r²SCAN+rVV10 run on KHg2(SO3)Cl3 (space group Cmc21) finished: exfoliation energy without layer relaxation = 61.7 meV/Å^2, basal spacing of the crystal = 10.71 angstrom, minimum interatomic separation between neighbouring layers = 3.13 angstrom
r²SCAN with HSE06 band edges run on BiSc(BO₃)₂ (space group R-3, no. 148), Si-for-B substitution finished: (+/-) level relative to the valence band maximum = 3.30 eV, (+/-) level's depth below the conduction band minimum = 1.82 eV